Calculated properties

As8Bi23MoTe24 (space group P1); r²SCAN+rVV10; magnetization M: 0.1 μ_B/atom
TlInSeS (space group R3m); r²SCAN+rVV10; magnetization M: 0.0 μ_B/atom